First-principles data

BaHfSn2O7 (space group Imma) by DFT (r2SCAN) -> heat of formation -2.5 eV/atom
monoclinic As3 Ga2 In2 N1 (space group #6) by MACE-MPA-0+D3(BJ) (machine-learned potential) -> heat of formation -0.1 eV/atom